We ran r²SCAN+rVV10 on Cr3S2Cl2 [No. 2] and found that its E_f is -1.11 eV atom⁻¹.
When LiYOTe [No. 129] is calculated with r²SCANh, the E_f is -2.48 eV atom⁻¹.